Computed values

formula; space group; system; method; remark; result
NZr; Fm3̄m, #225; vacancy-mediated migration of calcium, Zr-substitutional, in a pair with V_Zr, rich limits at Δμi = 0 or zero vacancy formation energy, whichever is reached first, without other compounds; PBEsol on r2SCAN geometries; "the same calculation in r2SCAN missed its lab check; diffusion in real samples may be far faster"; "activation energy for diffusion including vacancy formation in the zirconium-rich limit 7.57 eV; activation energy for diffusion including vacancy formation in the nitrogen-rich limit 4.59 eV"
Si-H bond oxidation by HOCl in aqueous solution (Si cluster model Si(SiH₃)₃-H); -; one-step oxidation pathway at c_etchant = 1 M, model with 3 additional explicit H₂O; LC-ωPBE-D3(BJ)/SMD//B3LYP-D4; "this method missed its lab check; the change with temperature is unreliable; only the oxidant's O transfer was searched, and its Cl transfer may be much faster"; log10 of the per-bond transition state theory rate in s⁻¹ at 80 °C in 1 M etchant -12.7
antipolar orthorhombic (Pbca) HfO2 with Sc on 6.25% of the cation sites and compensating vacancies on 1.56% of the O sites; -; clamped to the polar phase's (111) plane at -3% biaxial strain, in its own lowest orientation, one quasi-random Hf30Sc2O63 cell; r2SCAN+rVV10; -; "effective coordination of Sc atoms 6.3; d_mean(Sc), bond length 2.113 angstrom; effective coordination of Hf atoms 6.7; d_mean(Hf), bond length 2.109 angstrom; effective coordination of O atoms 3.4; d_mean(O), bond length 2.109 angstrom"
diamond cubic Si; Fd3̄m, #227; tellurium–selenium defect pair (Te_Si–Se_Si), charge +1, spin 1/2, about C3v symmetry, nucleus: Te with 3 Si at 2.57 Å, part of the defect, 4.08 Å from the atom with the most spin; PBEsol on HSE06 geometries; "probably depends on the cell's size; sensitive to the k-mesh"; site spin magnetisation (Voronoi-cell integration) 0.012 electrons